r²SCAN on r²SCAN+rVV10 geometries predicts that the reaction Zn-O + H2 → Zn-H + H-O of one molecule with one Zn-O bond in InGaZnO4 in the amorphous state (mean over 3 typical bonds) (remark: the same calculation in r2SCAN+rVV10 missed its lab check on reaction energies; a learned potential made the glass; the search is unsure in glasses with a metal; reducing the cations instead may be far more favourable) has a reaction energy (from the free gas and the empty glass, negative if favourable) of 1.33 eV.

r²SCAN on HSE06 geometries predicts that C on Al's site next to F on O's site in alpha-Al2O3 (R-3c) (charge +3, spin 1/2, about C1 symmetry, nucleus: C with 3 O at 1.29 to 1.30 Å, part of the defect, 2.85 Å from the atom with the most spin) has a net spin on the atom (in its Voronoi cell) of 0.000 electrons.

PBEsol gives the band of the antisymmetric N-H stretch of NH2 bonded to Hf (one mode per cell) at the reacting site after the step O-HfBr3* + NH3 → O-HfBr2(NH2)* + HBr (earlier: HfBr4 binds at O-H and loses Br as HBr) on α-cristobalite SiO2(101) with a single-silanol density of 4.9 nm⁻² (1.6 nm² cell) (remark: not checked against measurements; another conformer than in r2SCAN+rVV10; the product may have lower forms; rough, from few k-points) an infrared intensity (per cell, summed over both in-plane directions) of 6.3 km/mol.

transition-state theory with Eckart tunneling on PBE0-D3(BJ)//ωB97X-D3(BJ) predicts that the gas-phase ligand exchange SiH3N(CH3)2 + Si(CH3)3(N(CH3)2) → SiH2(N(CH3)2)2 + SiH(CH3)3 (remark: not checked against measurements; part of the path wasn't followed, so the barrier may be higher) has a log10 of the rate constant in cm³ molecule⁻¹ s⁻¹ (100 °C, high-pressure limit) of -31.2, a log10 of the rate constant in cm³ molecule⁻¹ s⁻¹ (200 °C, high-pressure limit) of -28.3, a log10 of the rate constant in cm³ molecule⁻¹ s⁻¹ (300 °C, high-pressure limit) of -26.3 and a log10 of the rate constant in cm³ molecule⁻¹ s⁻¹ (400 °C, high-pressure limit) of -24.9.

DD-r²SCAN gives Al on Si's site next to Pt on Si's site in diamond cubic Si (Fd-3m) (net spin 1 μB at charge 0 and 0 μB at charge -1) (remark: the spin is unsure; such values missed their lab check) an emission width at 0 K (electron capture at charge 0) of 0.11 eV and an emission width at 0 K (hole capture at charge -1) of 0.10 eV.

ωB97M-V/C-PCM//B3LYP-D4 gives the aqueous cleavage of the Si-N bond of SiCl(OH)2-NHSiH3 (a cluster model of nitride with leftover Cl) by HF with HCl (3 further explicit waters, etchant at 1 mol/L, its parts already together, associative path) (remark: this method missed its lab check; ωB97M-V's Si-N barriers are far below those from measured etch rates) a Gibbs energy barrier at 25 °C (largest rise from the reactants or any minimum reached first) of 39.7 kJ/mol and a log10 of the Eyring rate per bond in s⁻¹ (25 °C, 1 mol/L of preassociated etchant) of 5.8.

PBEsol predicts that Sb_2 cluster on β-Si3N4(10-10) with 4.5 NH2 and 4.5 NH groups per nm² (lowest form found, unreacted with the surface) (remark: the same calculation in r2SCAN+rVV10 missed its lab check; may include a change of the surface itself) has a binding energy per atom against isolated adatoms (positive if bound) of 1.48 eV, an energy to detach one atom as an isolated adatom of 2.97 eV and a binding energy per atom against free atoms (positive if bound) of 2.04 eV.

HSE06 ΔSCF gives a Hf atom (bonded to 5 O at 1.95 to 2.19 Å; 3.7 Å from the defect's centre; 2.4 Å into the amorphous HfO2 from the interface) at a Si dangling bond (backed by three Si) (charge 0; spin moment 1 μB; 0.7 Å into the Si from the interface) in a stack of (001)Si/HfO2 structure (remark: atoms' shifts narrowly missed their lab check; one small model of the interface; the mean of any spin-split line; includes a move of the unpaired electrons, which photoemission may not show; the frozen core made Hf's shifts 21% too large in test molecules) a core-level Hf 4f binding-energy shift (relative to the mean line inside the amorphous HfO2 without the defect) of 0.11 eV.